We ran HSE06 on PtSbAs [P213] and found that its calculated energy band gap is 0.3 eV. When the (100) surface of Zr$_2$N$_2$O [C2/m] (9.5 Å film) is calculated with r²SCAN+D3(BJ)-ATM, the conduction band minimum below the vacuum level is 2.6 eV. We ran r²SCAN+D4 on the (100) surface of AgIBr$_2$ [C2/m] (11.0 Å film) and found that its calculated lowest direct bandgap is 0.825 eV. When the (010) surface of TiSn$_2$ [Fddd] (4.8 Å film) is calculated with HSEsol, the density of states N(E) averaged over approximately E$_F$ ± 0.2 eV is 0.330 states/eV per atom.